Simulation summary

According to r²SCAN+rVV10, CSe2 (space group P42/mnm) (started as P41212) has an E − E(P42/mnm) of -8.21 meV atom⁻¹.